Simulation summary

Task: estimate the PBEsol on HSE06 geometries result for interstitial Hf (charge +4; 1.4 Å into the amorphous SiO2 from the interface; nearest its centre are Hf at 0.0 Å, O at 1.9 Å and O at 2.0 Å) in a stack of m-HfO2(001) on a-SiO2 (remark: atoms' shifts narrowly missed their lab check; one small model of the interface; includes a wider rearrangement of the stack; atoms move off their sites).
Answer: initial-state O 1s binding energy shift due to the defect, for a single atom 3.3 Å from the defect centre 1.52 eV, initial-state Si 2p binding energy shift due to the defect, for a single atom 3.3 Å from the defect centre 1.13 eV, initial-state Hf 4f binding energy shift due to the defect, for a single atom 3.3 Å from the defect centre 1.06 eV, initial-state Hf 4f binding energy shift due to the defect, for a single atom 3.5 Å from the defect centre 1.40 eV, initial-state Si 2p binding energy shift due to the defect, for a single atom 3.5 Å from the defect centre 1.51 eV and initial-state Si 2p binding energy shift due to the defect, for a single atom 3.6 Å from the defect centre 1.01 eV

Q: What does PBEsol on HSE06 geometries give for interstitial H (charge +1; 0.5 Å into the amorphous SiO2 from the interface; nearest its centre are H at 0.0 Å, Si at 1.5 Å and O at 2.4 Å) in a stack of 1.5% biaxially compressed SiO2/Si(001) (remark: atoms' shifts narrowly missed their lab check; one small model of the interface; includes a wider rearrangement of the stack)?
A: The initial-state O 1s binding energy shift due to the defect, for a single atom 3.9 Å from the defect centre is 0.23 eV.